DFT results

Task: estimate the DD-PBE0 on HSE06 geometries result for aluminum-site bismuth in sapphire (aluminum oxide) (charge -1, spin 1/2, about C3 symmetry, nucleus: Al with 6 O at 1.80 to 1.99 Å, 3.92 Å from the atom with the most spin, mean of 3 alike).
Answer: aluminum-27 nuclear quadrupole coupling eQV_zz/h -5.27 MHz and atomic spin population (Voronoi partitioning) 0.002 electrons

Q: What does HSE06 give for Li on Al's site next to Zn on Al's site in wurtzite AlN (P63mc) (charge 0, spin 3/2, about Cs symmetry, nucleus: Al with 4 N at 1.86 to 1.89 Å, 3.82 Å from the atom with the most spin, mean of 2 alike)?
A: The aluminum-27 nuclear quadrupole coupling eQV_zz/h is 2.30 MHz, the electric field gradient asymmetry parameter is 0.88, the atomic spin population (Voronoi partitioning) is -0.001 electrons, the spin-up minus spin-down s occupation in the atom's PAW sphere is -0.003 electrons, the p contribution to the site's PAW-sphere spin magnetisation is -0.005 electrons and the d-projected spin magnetization within the atom's PAW sphere is 0.004 electrons.